Calculated properties

LuAlO3 in Pnma, no. 62
functional: r²SCAN
highest polar longitudinal frequency: 758 cm-1

Bi2InO4F in C2/m, no. 12
functional: r²SCAN
highest polar longitudinal frequency: 542 cm-1

Ca2V(PO4)(P2O7) in P21/c, no. 14
functional: r2SCAN+U and HSE06
highest polar longitudinal frequency: 1245 cm-1

YSb3O9 in Cmcm, no. 63
functional: r²SCAN
highest polar longitudinal frequency: 922 cm-1

Na5ReO6 in C2/m, no. 12
functional: r²SCAN
highest polar longitudinal frequency: 730 cm-1

Sr3Ga3NbSi2O14 in P321
functional: r²SCAN
highest polar longitudinal frequency: 1034 cm-1

WMoS4 in P-6m2
functional: r2SCAN and r2SCAN+rVV10
highest polar longitudinal frequency: 473 cm-1

Ni(VO)2(PO4)2 in P21/c, no. 14
functional: r2SCAN+U and HSE06
highest polar longitudinal frequency: 1239 cm-1

Mg3In2S6 in R3, no. 146
functional: r2SCAN and r2SCAN+rVV10
highest polar longitudinal frequency: 429 cm-1

RbSbBrF3 in P-1, no. 2
functional: r²SCAN
highest polar longitudinal frequency: 562 cm-1

HgZnTe2 in Pmn21
functional: r2SCAN and r2SCAN+rVV10
highest polar longitudinal frequency: 191 cm-1

NiPSe3 in C2/m, no. 12
functional: r2SCAN+rVV10 and PBEsol+U
highest polar longitudinal frequency: 446 cm-1